DFT results

fluorinated anatase TiO2(001), with 4.7 terminal F per nm², surface O atom (bonded to 3 Ti; 1.9 Å below the surface's top heavy atom; one of 9 alike); r2SCAN+rVV10 (remark: the real surface's full reconstruction is left out); shortest bond length O-Ti: 1.95 Å; longest bond length O-Ti: 1.97 Å